Calculated properties

elementary step cyclo[C(CHCH)CH(O)CHCHCHCH]* → cyclo[C(CHC)CH(O)CHCHCHCH]* + H* on the Ru(10-11) surface by rev-vdW-DF2 (remark: not checked against measurements) => reaction energy at infinite separation of the adsorbed species -0.42 eV